With r²SCAN, we obtain for Ga substituting for In in BaAu2InBi (space group I-4m2) (1 in 5) an a-axis lattice constant of 4.750 Å, a c of 12.14 Å, an average bond length at the dopant site (4 nearest neighbors) of 2.737 Å and a lattice volume change on a per-atom basis of -1.013 %.
Calculations on Al3AgPt4Y2 (space group P-4m2, no. 115) with MACE-MPA-0 (machine-learned potential) yield a Voigt–Reuss–Hill shear modulus of 24.34 GPa, a VRH Young's modulus of 67.93 GPa, an elastic stiffness c11 of 122.0 GPa, an elastic stiffness c12 of 98.08 GPa, an elastic stiffness c13 of 98.79 GPa and an elastic stiffness c33 of 143.9 GPa.